Task: estimate the rev-vdW-DF2 result for the reaction CH3C(C)C(CH3)CHO* + O* → CH3C(C)C(CH3)CO* + OH* on Ru(10-15) (remark: this method missed its lab check).
Answer: activation barrier from the separately adsorbed reactants 1.88 eV

Task: estimate the rev-vdW-DF2 result for the step in which adsorbed CH<sub>3</sub>CHO and adsorbed O react to give adsorbed CH<sub>2</sub>CHO and adsorbed OH on Mo(110) (remark: this method missed its lab check).
Answer: activation barrier from the separately adsorbed reactants 1.37 eV

Q: What does r²SCAN+rVV10//rev-vdW-DF2 give for the reaction Rh(acac)* + H* → Rh* + Hacac* on Rh(111) (Hacac: acetylacetone (enol), acac: acetylacetonate) (remark: the same calculation in rev-vdW-DF2 missed its lab check; the saddle is only one stage's, and another may be higher; DFT didn't follow the whole path; the slab's lower magnetic state isn't used)?
A: The activation barrier from the separately adsorbed reactants is 1.26 eV.